A C atom (bonded to 3 H and C) of intact adsorbed EtOH on OH-terminated α-Al₂O₃(1-102) with terminal and bridging OH densities of 4.1 and 4.1 nm⁻², respectively (adsorption density 0.82 nm⁻²) was studied in r2SCAN ΔSCF on r2SCAN+rVV10 geometries, where its C 1s BE (vs. E_vac of the adsorbate-free surface, one-point calibration to experiment) equals 290.34 eV.
A C atom (bonded to H and 2 C) of intact adsorbed 2,2,6,6-tetramethyl-3,5-heptanedione (enol) on surface-hydroxylated m-HfO₂(-111) (2.3 OH_t and 2.3 OH_br per nm²) (adsorption density 0.57 nm⁻²) was studied in r2SCAN ΔSCF on r2SCAN+rVV10 geometries (remark: its lab check passed, but had no case like this; at best metastable, as a reacted form is lower), where its C 1s BE (vs. E_vac of the adsorbate-free surface, one-point calibration to experiment) equals 289.94 eV.
A C atom (in a molecule with no bond to the surface; bonded to N and 2 C; C-N 1.37 Å, C-C 1.40 to 1.41 Å) of intact adsorbed benzotriazole on α-cristobalite SiO2(101) with 2.4 OSiMe3 and 2.4 OH per nm² (coverage 0.61 per nm²) was studied in PBEsol ΔSCF on r2SCAN+rVV10 geometries (remark: its lab check passed, but had no case like this; one of several forms of this termination), where its C 1s BE (vs. E_vac of the adsorbate-free surface, one-point calibration to experiment) equals 290.59 eV.
Within r2SCAN ΔSCF on r2SCAN+rVV10 geometries, a C atom (in a molecule with no bond to the surface; bonded to 3 H and C; one of 6 alike) of intact adsorbed 2,2,6,6-tetramethyl-3,5-heptanedione (enol) on (0001) surface of β-Si₃N₄ with NH₂ and NH coverages of 6.0 and 6.0 nm⁻² (adsorption density 0.67 nm⁻²) (remark: its lab check passed, but had no case like this) is found to have a C 1s BE (vs. E_vac of the adsorbate-free surface, one-point calibration to experiment) of 289.20 eV.